Computed values

MoCo3 (space group I4/mmm), Fe substituting for Co (site 1 of 2), 6.67% Fe | PBEsol+DMFT | largest persistent d-electron local moment in the paramagnet 1.563 μ_B | largest equal-time local magnetic moment of any d shell 2.235 μ_B
CaMnIrGe2 (space group No. 119), (100) facet, thickness t = 8.0 Å | PBEsol+DMFT | largest persistent d-electron local moment in the paramagnet 3.488 μ_B | largest equal-time local magnetic moment of any d shell 3.630 μ_B